{"compound": "interface between Mo(110) and Hf-terminated SrHfO3(101)", "method": "r2SCAN+rVV10", "remark": "this method failed a lab check: a work of adhesion's change between two substrates", "work of separation [J/m²]": 1.80, "work of adhesion (at most twice the metal's surface energy) [J/m²]": 1.80, "contact angle [degrees]": 118}